## lithium tin bromide (LiSnBr3) (R3c), (11-20) surface plane, 14.4 Å thick layer
BEEF-vdW results
remark: doubtful: it includes the strain energy of another functional's geometry
surface energy: 0.16 J/m²

## intermetallic V8W(100) (I4/mmm), 8.9 Å thick layer
r2SCAN+SOC results
density of states within about 0.2 eV of the Fermi level: 1.108 states/eV per atom

## strontium platinum nickel germanide (Sr2Pt4NiGe3) (P-4m2), gallium at the platinum position (site 2 of 3), 25% Ga doping
PBEsol+DMFT results
largest lasting moment of a d shell in the paramagnet: 0.529 μB
largest instantaneous moment of a d shell: 1.040 μB

## intermetallic PtNi2Cu3(11-20) (P-6m2), 7.7 Å thick layer
hybrid DFT (HSE06) results
remark: doubtful: it includes the strain energy of another functional's geometry
surface energy: 1.01 J/m²

## calcium nickel silver germanide (CaNiAgGe) (P4/nmm), silicon at the germanium position, on 1 of 8 sublattice sites
PET-MAD-S 1.6 (machine-learned potential) results
substitution energy: -0.12 eV

## intermetallic SrZn2Al5(010) (Immm), 18.3 Å thick layer
DFT (PBEsol) results
density of states within about 0.2 eV of the Fermi level: 0.356 states/eV per atom

## Cu2SiSe2S (Cmc2_1)
DFT (PBEsol) results
theoretical band gap: 0.69 eV

## Ca4Al6O13 (I-43m), Nb substituting for Ca, 1 in 8
DFT (r2SCAN) results
net spin moment of the cell: 3 μB

## ScRhCu2 (I4/mmm)
PET-OMAD-S (machine-learned potential) results
shear modulus (Hill average): 56.38 GPa
Young's modulus (Hill average): 149.4 GPa
elastic constant C11: 191.9 GPa
elastic constant C12: 135.2 GPa
elastic constant C13: 106.1 GPa
elastic constant C33: 200.5 GPa

## intermetallic Ti5AuIn4 (P4/mmm), neutral indium-site vacancy (site 1 of 2), 40 atoms/cell
DFT (r2SCAN) results
mean outward shift of the defect site's first shell of neighbours: -0.041 Å
largest shift of a host atom: 0.081 Å

## Cu2CdSnTe4 (I-42m), Tl substituting for Cd, 1 in 5
DFT (r2SCAN) results
lattice constant a: 6.277 Å
lattice constant c: 12.41 Å
mean distance from the doped site to its 4 nearest neighbours: 2.967 Å
change in volume per atom: 1.094 %

## Ti4P5 (I4/m)
TPSS results
volume: 16.5 Å³ per atom

## cadmium zinc oxide (CdZnO2) (Pna2_1)
MACE-MPA-0 (machine-learned potential) results
formation energy: -1.36 eV per atom

## cadmium mercury zinc sulfide (CdHg3Zn2S6) (P3m1), neutral sulfur-site vacancy (site 6 of 6), 36-atom simulation cell, with respect to the elemental phases
DFT (r2SCAN) results
formation energy: 2.18 eV

## intermetallic CoGa2 (Fm-3m)
hybrid DFT (HSE06) results
theoretical band gap: 0.00 eV

## intermetallic Pt2AuAg8(100) (C2/m), 21.0 Å thick layer
v2-sregTM results
work function: 4.93 eV